DFT results

- bcc nickel: PBEsol (remark: doubtful: it includes the strain energy of another functional's geometry) energy relative to the fcc structure 106.1 meV/atom
- SnCO4 (C2, no. 5), under 7.5 GPa pressure: PBEsol calculated band gap 1.26 eV
- gallium aluminum arsenide GaAl2As3 (Imm2, no. 44): r2SCAN calculated smallest direct gap 1.992 eV
- IrMn intermetallic (P4/mmm, no. 123), uniaxial [110] strain of +3%, laterally clamped: LAK density of states within about 0.2 eV of the Fermi level 0.728 states/eV per atom, mean Fermi velocity 5.235 10⁵ m/s, spin polarisation near the Fermi level 29.37 %
- body-centered cubic sodium: PBE elastic constant C44 6.22 GPa, Poisson's ratio (Hill average) 0.342; vs experiment: C44 = 4.19 GPa (single crystal, 299 K, low reliability), Poisson's ratio = 0.342 (bcc)
- Ir3Co7 intermetallic (P3m1, no. 156), -0.5% (0001) biaxial strain: PET-OMat-S (machine-learned potential) volume 12.2 Å³/atom
- Co2NiFe (I4/mmm): PET-OMat-S (machine-learned potential) elastic constant C44 126.0 GPa, Poisson's ratio (Hill average) 0.290, longitudinal speed of sound in a polycrystal 5.681 km/s, transverse speed of sound in a polycrystal 3.089 km/s, elastic Debye temperature 460.7 K
- copper thiophosphate (P21, no. 4): WC (remark: doubtful: it includes the strain energy of another functional's geometry) energy of formation -0.20 eV/atom
- europium indium silicide EuIn2Si2 (P4mm, no. 99): PET-OMat-S (machine-learned potential) volume 29.2 Å³/atom
- Ga3Al2As3Sb2 (I-4m2): LDA calculated band gap 0.00 eV
- hafnium vanadium nitride HfVN2 (P-6m2, no. 187), +1.2% (0001) biaxial strain: PBEsol density of states within about 0.2 eV of the Fermi level 0.497 states/eV per atom, mean Fermi velocity 3.211 10⁵ m/s, energy relative to the unstrained cell 5.256 meV/atom, mean in-plane stress, positive in tension 6.883 GPa
- CoTi intermetallic (Pm-3m, no. 221), same cell size and shape as CoFe: PBE (remark: without LO-TO splitting) top optical phonon 288 cm-1
- C54 titanium disilicide, uniaxial [100] strain of +1.5%, laterally clamped: PBE density of states within about 0.2 eV of the Fermi level 0.376 states/eV per atom, energy relative to the unstrained cell 2.617 meV/atom, uniaxial stress, positive in tension 4.373 GPa
- rubidium lanthanum sulfide RbLaS2 (R-3m, no. 166), +1% (0001) biaxial strain: WC lowest optical phonon at the zone centre (negative if imaginary) 73.32 cm⁻¹
- indium gallium arsenide In2GaAs3 (Imm2, no. 44): PBE lattice constant a 4.266 Å, lattice constant b 12.80 Å, lattice constant c 6.043 Å, density 5.273 g/cm³, mean distance to the nearest neighbour 2.559 Å, shortest distance from As to its first shell of neighbours 2.499 Å
- magnesium zinc selenide MgZn6Se7 (R3m, no. 160), +0.8% (0001) biaxial strain: PBE calculated smallest direct gap 1.183 eV